DFT results

According to rev-vdW-DF2, an adlayer of NO on Al/Ru-terminated RuAl(110) (1.01 nm² cell) (remark: not checked against measurements; lies above a mixture of thinner and denser layers in rev-vdW-DF2) has a mean adsorption energy per adsorbate (negative if bound) (14.8 per nm²) of -1.81 eV.
According to r2SCAN+rVV10//rev-vdW-DF2, adsorbed CH3 on Al/Cu-terminated θ-CuAl2(101) (slab cell with a surface area of 1.41 nm²) (remark: not checked against measurements) has a mean adsorption energy per adsorbate (negative if bound) (0.7 per nm²) of -2.18 eV, a mean adsorption energy per adsorbate (negative if bound) (2.8 per nm²) of -2.17 eV, a mean adsorption energy per adsorbate (negative if bound) (4.3 per nm²) of -2.16 eV, a mean adsorption energy per adsorbate (negative if bound) (5.7 per nm²) of -2.01 eV and a mean adsorption energy per adsorbate (negative if bound) (7.1 per nm²) of -1.93 eV.
At the r2SCAN+rVV10//rev-vdW-DF2 level, MoO2/Mo(111) (slab cell with a surface area of 1.2 nm²) (remark: not checked against measurements) shows a mean adsorption energy per adsorbate (negative if bound) (0.8 per nm²) of -7.72 eV, a mean adsorption energy per adsorbate (negative if bound) (2.5 per nm²) of -7.87 eV, a mean adsorption energy per adsorbate (negative if bound) (3.3 per nm²) of -7.69 eV, a mean adsorption energy per adsorbate (negative if bound) (5.0 per nm²) of -7.56 eV, a mean adsorption energy per adsorbate (negative if bound) (5.8 per nm²) of -7.22 eV and a mean adsorption energy per adsorbate (negative if bound) (6.7 per nm²) of -6.96 eV.
At the rev-vdW-DF2 level, an adlayer of CO on Al-terminated NiAl(100) (1.0 nm² cell) (remark: not checked against measurements; at best metastable in rev-vdW-DF2; a forced packing, past saturation) shows a mean adsorption energy per adsorbate (negative if bound) (14.1 per nm²) of -0.66 eV and a mean adsorption energy per adsorbate (negative if bound) (16.1 per nm²) of -0.37 eV.